Simulation summary

Task: estimate the PET-OMat-S (machine-learned potential) result for trigonal C4 Si1 Ti2 V1 [P3m1, no. 156] (using the WTi2SiC4 cell parameters).
Answer: lowest optical-branch frequency at the BZ center (negative for an imaginary mode) 91.24 cm⁻¹